Calculated properties

alpha-Al₂O₃, oxygen-site fluorine complexed with aluminum-site yttrium (F_O–Y_Al), charge 0, spin 1/2, about C1 symmetry, nucleus: O with 4 Al at 1.87 to 2.07 Å, 2.97 Å from the atom with the most spin by PBEsol on HSE06 geometries (remark: this charge is never the stable one) -> Fermi contact hyperfine coupling a_iso of ¹⁷O -73.7 MHz, ¹⁷O dipolar hyperfine coupling T (A∥ = a_iso + 2T) -4.07 MHz, oxygen-17 quadrupole coupling constant (QCC) 2.02 MHz, spin density integrated over the atom's Voronoi cell 0.044 electrons
m-ZrO₂, zirconium-site cobalt (Co_Zr), charge 0, spin 5/2, about C1 symmetry, nucleus: O with 1 Co at 2.14 Å and 2 Zr at 2.26 to 2.29 Å, 2.14 Å from the atom with the most spin by PBEsol on HSE06 geometries -> Fermi contact hyperfine coupling a_iso of ¹⁷O -13.4 MHz, ¹⁷O dipolar hyperfine coupling T (A∥ = a_iso + 2T) -11.3 MHz, oxygen-17 quadrupole coupling constant (QCC) -5.37 MHz, spin density integrated over the atom's Voronoi cell 0.619 electrons
beta-Ga₂O₃, gallium-site indium complexed with a missing gallium atom (In_Ga–V_Ga), charge -2, spin 1/2, on the Ga site with 4 O at a mean 1.84 Å and the Ga site with 6 O at a mean 2.00 Å, about Cs symmetry, nucleus: O with 2 Ga at 1.97 to 1.98 Å, with the most spin by PBEsol on HSE06 geometries -> Fermi contact hyperfine coupling a_iso of ¹⁷O -26.2 MHz, ¹⁷O dipolar hyperfine coupling T (A∥ = a_iso + 2T) -108 MHz, oxygen-17 quadrupole coupling constant (QCC) -10.6 MHz, spin density integrated over the atom's Voronoi cell 0.749 electrons
HfZrO₄ [Pc, #7], oxygen-site fluorine complexed with oxygen-site fluorine (F_O–F_O), polar orthorhombic phase, Hf and Zr in alternate (001) planes, charge -1, spin 1/2, on the O site with 1 Hf and 2 Zr at a mean 2.11 Å and the O site with 1 Hf and 2 Zr at a mean 2.11 Å, about C1 symmetry, nucleus: O with 2 Hf at 2.12 to 2.23 Å and 2 Zr at 2.12 to 2.26 Å, 3.85 Å from the atom with the most spin by PBEsol on HSE06 geometries (remark: this charge is never the stable one) -> Fermi contact hyperfine coupling a_iso of ¹⁷O -7.24 MHz, ¹⁷O dipolar hyperfine coupling T (A∥ = a_iso + 2T) -3.95 MHz, oxygen-17 quadrupole coupling constant (QCC) -1.48 MHz, spin density integrated over the atom's Voronoi cell 0.060 electrons
monoclinic InGaZnO₄ [P2/m, #10], oxygen divacancy (V_O–V_O), Ga and Zn ordered in rows, charge +1, spin 1/2, on the O site with 3 In and 1 Zn at a mean 2.12 Å and the O site with 3 In and 1 Zn at a mean 2.12 Å, about C2h symmetry, nucleus: O with 1 Ga at 1.95 Å and 3 In at 2.18 to 2.26 Å, 2.18 Å from the atom with the most spin, mean of 4 alike by DD-PBE0 on HSE06 geometries (remark: this charge is never the stable one) -> Fermi contact hyperfine coupling a_iso of ¹⁷O -21.1 MHz, ¹⁷O dipolar hyperfine coupling T (A∥ = a_iso + 2T) -4.63 MHz, oxygen-17 quadrupole coupling constant (QCC) -1.64 MHz, spin density integrated over the atom's Voronoi cell 0.026 electrons
ferroelectric orthorhombic HfO₂, hafnium-site magnesium complexed with hafnium-site titanium (Mg_Hf–Ti_Hf), charge -1, spin 1/2, about C1 symmetry, nucleus: O with 3 Hf at 2.05 to 2.15 Å, 2.76 Å from the atom with the most spin by PBEsol on HSE06 geometries (remark: this charge is never the stable one; the electron may be partly the host's own) -> Fermi contact hyperfine coupling a_iso of ¹⁷O -3.69 MHz, ¹⁷O dipolar hyperfine coupling T (A∥ = a_iso + 2T) -4.63 MHz, oxygen-17 quadrupole coupling constant (QCC) 2.02 MHz, spin density integrated over the atom's Voronoi cell 0.027 electrons
periclase (MgO), magnesium-site vanadium, charge +2, spin 1/2, about D4h symmetry, nucleus: O with 1 V at 1.99 Å and 5 Mg at 2.13 to 2.27 Å, 1.99 Å from the atom with the most spin, mean of 4 alike by PBEsol on HSE06 geometries -> Fermi contact hyperfine coupling a_iso of ¹⁷O 1.32 MHz, ¹⁷O dipolar hyperfine coupling T (A∥ = a_iso + 2T) -5.71 MHz, oxygen-17 quadrupole coupling constant (QCC) -1.83 MHz, spin density integrated over the atom's Voronoi cell 0.027 electrons
HfSiO4 [I41/amd], Al on Si's site next to Ti on Hf's site, charge 0, spin 1/2, about Cs symmetry, nucleus: O with 1 Si at 1.63 Å and 2 Hf at 2.11 to 2.29 Å, 2.85 Å from the atom with the most spin, mean of 2 alike by HSE -> Fermi contact hyperfine coupling a_iso of ¹⁷O -3.22 MHz, ¹⁷O dipolar hyperfine coupling T (A∥ = a_iso + 2T) -3.65 MHz, spin density integrated over the atom's Voronoi cell 0.018 electrons, net s-electron spin within the atom's projector augmented-wave sphere 0.001 electrons, net p-electron spin within the atom's projector augmented-wave sphere 0.017 electrons
anatase TiO₂, titanium-site nickel (Ni_Ti), charge +1, spin 1/2, about Cs symmetry, nucleus: O with 1 Ni at 1.88 Å and 2 Ti at 1.96 to 1.99 Å, 2.6 Å from the atom with the most spin, mean of 2 alike by r2SCAN on HSE06 geometries (remark: a lower, rearranged state exists; in a test radical the isotropic part was over 25% off the all-electron value) -> Fermi contact hyperfine coupling a_iso of ¹⁷O -8.27 MHz, ¹⁷O dipolar hyperfine coupling T (A∥ = a_iso + 2T) -6.33 MHz
alpha-quartz SiO₂ [P3₂21, #154], silicon-site hafnium complexed with silicon-site zirconium (Hf_Si–Zr_Si), charge +1, spin 1/2, about C1 symmetry, nucleus: O with 1 Si at 1.62 Å and 1 Zr at 1.93 Å, 2.48 Å from the atom with the most spin by DD-PBE0 on HSE06 geometries -> Fermi contact hyperfine coupling a_iso of ¹⁷O -18.8 MHz, ¹⁷O dipolar hyperfine coupling T (A∥ = a_iso + 2T) -8.21 MHz, oxygen-17 quadrupole coupling constant (QCC) -2.85 MHz, spin density integrated over the atom's Voronoi cell 0.042 electrons
cubic Y₂O₃, oxygen-site nitrogen complexed with a missing yttrium atom (N_O–V_Y), charge +1, spin 1/2, on the Y site with 6 O at a mean 2.28 Å, about C1 symmetry, nucleus: O with 4 Y at 2.23 to 2.33 Å, 3.14 Å from the atom with the most spin by HSE -> Fermi contact hyperfine coupling a_iso of ¹⁷O -1.93 MHz, ¹⁷O dipolar hyperfine coupling T (A∥ = a_iso + 2T) -1.13 MHz, oxygen-17 quadrupole coupling constant (QCC) -0.62 MHz, η_EFG 0.63, spin density integrated over the atom's Voronoi cell 0.007 electrons, net p-electron spin within the atom's projector augmented-wave sphere 0.004 electrons